Simulation summary

1. La2ScAlO6 (I4/m): DFT (PBEsol) electron effective mass m* 0.68 mₑ